Simulation summary

With RPBE, we obtain for the vacancy-H pair (V(Se)–H(i)) in 2H-tungsten diselenide [P6_3/mmc] (2H phase, experimental lattice parameters, 0 charge state, Cs symmetry) a mean H–W distance (defect H to 2 W neighbours) of 1.919 Å.